Computed values

formula, space group, system, theory, remark, result
Y2N, R-3m, "(11-20) surface, 8.7 Å film", MACE-MPA-0 (machine-learned potential), -, surface energy 1.12 J/m²
TaCo₂, Fd3̄m, "Na substituting for Co, 1 in 16", r2SCAN, -, density of states within about 0.4 eV of the Fermi level 1.072 states/eV per atom; spin polarisation near the Fermi level -3.09 %; net spin moment of the cell 21.29 μB; largest spin moment on one atom 1.364 μB
AuAsO3, C2/m, "(100) surface, 9.7 Å film", HLE17, -, calculated smallest direct gap 0.275 eV
Sr₃P₂, P3̄m1, "neutral Sr vacancy (12-fold site), 30-atom cell, P-rich", WC, doubtful: it includes the strain energy of another functional's geometry, formation energy 0.91 eV
Ti₅NbC₂N₄, P3m1, "neutral Ti vacancy (site 3 of 5), 48-atom cell", HSE12s, -, density of states within about 0.4 eV of the Fermi level 0.258 states/eV per atom
Zr₃S₅Te, -, "P substituting for S (site 1 of 2) in a sheet, 1 in 20", r2SCAN, -, work function 6.35 eV
β-HgB₄O₇, -, "neutral B vacancy (site 2 of 2), 48-atom cell", MS0, doubtful, calculated widest gap near the Fermi level 0.799 eV
PbSnO₃, R3̄, "Bi substituting for Sn, 1 in 8", PBEsol, -, net spin moment of the cell 0.998 μB; largest spin moment on one atom 0.145 μB
LaGa, C2/c, "Si substituting for Ga, 1 in 14", PBEsol, -, substitution energy -0.47 eV
MnTa₂S₄Se₂, P3m1, "vanadium substituting for Ta (site 1 of 2), 1 in 8", HSE06, "not the ground state; doubtful: the cells may differ in a second way, such as a distortion that only some of them made, so their differences needn't come from the stated change", density of states within about 0.4 eV of the Fermi level 0.219 states/eV per atom; spin polarisation near the Fermi level 36.84 %; net spin moment of the cell 15.89 μB
Mg₄VO₅, I4/m, "(001) facet, 8.5 Å film", HSE06, not the ground state, surface energy 1.01 J/m²
Sr₂GeO₄, P2₁/c, "Ru substituting for Ge, 1 in 4", AM05, doubtful: it includes the strain energy of another functional's geometry, substitution energy 4.40 eV
Na3PS4, Pmn21, -, LDA, -, onset of strong absorption (10 per μm) 3.756 eV; reflectance at 589 nm 13.46 %; refractive index at 589 nm 2.159; extinction coefficient at 589 nm 0.000; refractive index at 193 nm 2.037; extinction coefficient at 193 nm 0.917
AgMnTiS₄, Imma, "Pt substituting for Ag, 1 in 4", LDA, -, density of states within about 0.4 eV of the Fermi level 0.571 states/eV per atom; net spin moment of the cell 0.027 μB; largest spin moment on one atom 2.627 μB
SnSeTe, C2/m, "(110) surface, 7.6 Å film", HSE06, -, calculated band gap 0.00 eV
Mg3ZrAu2, Pmc21, -, r2SCAN, -, density of states within about 0.4 eV of the Fermi level 0.478 states/eV per atom
FeAsTe, P2₁/c, "(110) facet, 8.2 Å film", PBEsol, -, calculated band gap 0.00 eV
MoVC₂, -, "(101̄0)-cut slab, about 10 Å thick, with Si for the outermost C", r2SCAN, -, work function 4.92 eV
ordered AgCl₀.₅I₀.₅, I4̄2d, -, PBEsol, -, hole mass (harmonic mean over directions) 0.523 m_e; shear modulus (Hill average) 4.53 GPa; Young's modulus (Hill average) 13.04 GPa; elastic constant C11 37.65 GPa; elastic constant C12 33.41 GPa; elastic constant C13 35.19 GPa
FeSn₂, Fmmm, "As substituting for Fe, 1 in 12", r²SCAN+rVV10, -, density of states within about 0.4 eV of the Fermi level 0.486 states/eV per atom; spin polarisation near the Fermi level -0.07 %; net spin moment of the cell 2.524 μB; largest spin moment on one atom 2.716 μB
CaAl₂Se₄, Cccm, -, DSH, -, calculated widest gap near the Fermi level 4.484 eV; calculated gap between filled and empty levels 4.484 eV
Ga2Al2AsSb3, Pm, -, HSE06, -, calculated widest gap near the Fermi level 1.075 eV; calculated gap between filled and empty levels 1.075 eV
MgRh2Pt, P4/mmm, -, rMS-RPBEl, -, density of states within about 0.4 eV of the Fermi level 0.798 states/eV per atom
Ag4CuIn, P4/mmm, "(110) surface, 8.4 Å film", HISS, -, calculated band gap 0.00 eV